r2SCAN+SOC run on CsRbF4 (Cmmm) finished: average volume per atom = 20 Å3/atom
DFT (r2SCAN) run on CuSiF6 (P-1) finished: average volume per atom = 11 Å3/atom
DFT (r2SCAN) run on Sc2Ti2Ni7Pd5 (I-42m) finished: average volume per atom = 13 Å3/atom
DFT-PBEsol run on RhGeTe (Pbca) finished: average volume per atom = 19 Å3/atom
HISS+SOC run on Nb2WSiGe (Pmc21) finished: average volume per atom = 15 Å3/atom
DFT-PBEsol run on ThPt2 (I4/mmm) finished: average volume per atom = 20 Å3/atom
DFT (r2SCAN) run on Zr2ScFe2Cu (I4mm) finished: average volume per atom = 16 Å3/atom
DFT-PBEsol run on Rh2PdSi2 (P4/mbm) finished: average volume per atom = 13 Å3/atom